First-principles data

tetragonal BeCu2Ni (P4/mmm, No. 123), with the lattice vectors of NiCu2Zn
functional: DFT-PBE
total magnetic moment per atom: 0.00 μB per atom

rhombohedral Au3Pd3Sn2 (R3m, No. 160)
functional: PET-OMat-S (machine-learned potential)
lowest optical phonon frequency at Γ (imaginary shown as negative): 33.01 cm-1